First-principles data

Formula & System & Theory & Remark & Result \\
\hline
Mo(110)-(2×1) with 0.5 ML of O in threefold hollow sites & surface O atom (bonded to 3 Mo, and to Mo of the adsorbate; 0.1 Å above the adsorbate-free surface's top heavy atom) beside intact adsorbed MoO2Cl2, areal coverage of 0.89 per square nanometer & RPBE ΔSCF on r2SCAN+rVV10 geometries & its lab check passed, but had no case like this; partly dissociated, with a bond stretched by over 18% & O 1s XPS peak position on a Fermi-referenced binding-energy scale calibrated with one measured line 530.85 eV \\
β-Si$_3$N$_4$ (0001) with surface densities of 6.0 nm⁻² for NH$_2$ and 6.0 nm⁻² for NH & O atom (in C6O6W; bonded to C, and to Si of the surface) of reacted W(CO)6 (turned into C6H2NO6W (with NH2 from the slab, on Si)), areal coverage of 0.67 per square nanometer & HSE06 ΔSCF on r2SCAN+rVV10 geometries & its lab check passed, but had no case like this; other products may be lower & O 1s core-level binding energy (CLBE, from the surface's pre-adsorption vacuum level, aligned to one measured peak) 536.43 eV \\
amorphous Al$_2$O$_3$ bearing 7.2 OH groups per square nanometer & surface O atom (bonded to H and 2 Al; donating an H bond to O; 2.5 Å below the adsorbate-free surface's top heavy atom) beside reacted MeSO3H (split into CH3O3S (on Al) and H (on O)), areal coverage of 0.90 per square nanometer & r2SCAN ΔSCF on r2SCAN+rVV10 geometries & its lab check passed, but had no case like this; one small patch, and a learned potential made the glass; the surface is metastable, as it has a lower form; other products may be lower & O 1s core-level binding energy (CLBE, from the surface's pre-adsorption vacuum level, aligned to one measured peak) 538.11 eV; oxygen 1s core-electron binding energy shift (ΔCEBE) from the same level in the substrate 2.08 eV; initial-state O 1s chemical shift referenced to the substrate signal 1.52 eV; final-state component of the O 1s CLS (referenced to the substrate line) 0.56 eV \\
α-cristobalite SiO2(101) with 4.9 single silanols per nm² & surface O atom (bonded to H, and to Ga of the adsorbate; accepting an H bond from O; 1.2 Å above the adsorbate-free surface's top heavy atom) beside reacted GaMe (split into GaHO (with OH from the slab, with no bond to the surface) and CH3 (on Si)), coverage 0.61 per nm² & r2SCAN ΔSCF on r2SCAN+rVV10 geometries & its lab check passed, but had no case like this; other products may be lower & O 1s core-level binding energy (CLBE, from the surface's pre-adsorption vacuum level, aligned to one measured peak) 536.96 eV; oxygen 1s core-electron binding energy shift (ΔCEBE) from the same level in the substrate -1.01 eV; initial-state O 1s chemical shift referenced to the substrate signal -0.85 eV; final-state component of the O 1s CLS (referenced to the substrate line) -0.16 eV \\
H–Si(100)(2×1) with one Si–H bond per dimer atom & O atom (in C5H6F3O2; bonded to H and C; donating an H bond to O) of reacted trifluoroacetylacetone (enol) (turned into C5H6F3O2 (with H from the slab, on Si)), areal coverage of 0.85 per square nanometer & PBEsol ΔSCF on r2SCAN+rVV10 geometries & its lab check passed, but had no case like this; other products may be lower & O 1s core-level binding energy (CLBE, from the surface's pre-adsorption vacuum level, aligned to one measured peak) 537.60 eV \\
amorphous Al2O3 on amorphous In3GaZn2O8 & mean line of the regular O atoms inside the amorphous In3GaZn2O8 in a stack & PBEsol ΔSCF on HSE06 geometries & one small model of the interface & binding energy (BE) of oxygen 1s electrons referred to the top of the valence band of amorphous In$_3$GaZn$_2$O$_8$, calibrated using one measured line 528.94 eV \\
pristine TiN (100) facet & O atom (bonded to H and C, and to Ti of the surface; donating an H bond to N) of intact adsorbed iPrOH, areal coverage of 0.86 per square nanometer & r2SCAN ΔSCF on r2SCAN+rVV10 geometries & its lab check passed, but had no case like this; the hole is probably overscreened in this small cell & O 1s XPS peak position on a Fermi-referenced binding-energy scale calibrated with one measured line 534.22 eV \\
bare W(110) & O atom (bonded to C, and to W of the surface) of intact adsorbed CO, coverage 0.88 per nm² & r2SCAN ΔSCF on r2SCAN+rVV10 geometries & its lab check passed, but had no case like this & O 1s XPS peak position on a Fermi-referenced binding-energy scale calibrated with one measured line 530.97 eV \\
clean ($\bar{1}$11) face of HfO$_2$ in the monoclinic phase & surface O atom (bonded to 2 Hf, and to Zn of the adsorbate; level with the adsorbate-free surface's top heavy atom) beside intact adsorbed ZnEt2, areal coverage of 0.76 per square nanometer & HSE06 ΔSCF on r2SCAN+rVV10 geometries & its lab check passed, but had no case like this & O 1s core-level binding energy (CLBE, from the surface's pre-adsorption vacuum level, aligned to one measured peak) 534.57 eV; oxygen 1s core-electron binding energy shift (ΔCEBE) from the same level in the substrate -0.92 eV \\
amorphous InGaZnO4 with 6.9 OH per nm² & surface O atom (bonded to H and In; accepting an H bond from O; 0.1 Å above the adsorbate-free surface's top heavy atom) beside intact adsorbed pyridine, coverage 0.86 per nm² & PBEsol ΔSCF on r2SCAN+rVV10 geometries & its lab check passed, but had no case like this; one small patch, and a learned potential made the glass; the surface is metastable, as it has a lower form; a bond of the surface opens & O 1s core-level binding energy (CLBE, from the surface's pre-adsorption vacuum level, aligned to one measured peak) 535.91 eV; oxygen 1s core-electron binding energy shift (ΔCEBE) from the same level in the substrate 1.27 eV \\
pristine RuAl (110) facet & O atom (in C5CrO5; bonded to C, and to Ru of the surface; one of 2 alike) of reacted Cr(CO)6 (split into C5CrO5 (on Al and Ru) and CO (on Al and Ru)), areal coverage of 1.00 per square nanometer & r2SCAN ΔSCF on r2SCAN+rVV10 geometries & its lab check passed, but had no case like this; other products may be lower & O 1s XPS peak position on a Fermi-referenced binding-energy scale calibrated with one measured line 530.74 eV \\
OH/H$_2$O-terminated GaN(0001) (3:1, one adsorbate on each top Ga atom) & surface O atom (bonded to 2 H and Ga; donating 2 H bonds to O; level with the surface's top heavy atom; one of 3 alike) & r2SCAN ΔSCF on r2SCAN+rVV10 geometries & its lab check passed, but had no case like this; the slab has an unscreened polarization field; the surface is metastable, as it has a lower form & O 1s photoelectron peak position on a vacuum-referenced binding-energy scale calibrated with one experimental line 538.25 eV \\